Simulation summary

We ran r²SCAN on LiPdGa2 (Fm-3m) and found that its interband ε_2 at 0.5 eV is 48, its interband ε_2 at 0.75 eV is 20, its interband ε_2 at 1 eV is 16, its interband ε_2 at 1.25 eV is 13, its interband ε_2 at 1.5 eV is 13 and its interband ε_2 at 2 eV is 15.
When LaCoPdAs2 (P4/nmm) is calculated with r²SCAN, the interband ε_2 at 0.5 eV is 38, the interband ε_2 at 0.75 eV is 24, the interband ε_2 at 1 eV is 23, the interband ε_2 at 1.25 eV is 24, the interband ε_2 at 1.5 eV is 17 and the interband ε_2 at 2 eV is 11.
When BaZnInGa2 (Imm2) is calculated with r²SCAN, the interband ε_2 at 3 eV is 18 and the interband ε_2 at 5 eV is 5.0.
When Pt2RhTe6 (P-31m) is calculated with r2SCAN+rVV10, the interband ε_2 at 0.5 eV is 13, the interband ε_2 at 0.75 eV is 32, the interband ε_2 at 1 eV is 37, the interband ε_2 at 1.25 eV is 32, the interband ε_2 at 1.5 eV is 31 and the interband ε_2 at 2 eV is 26.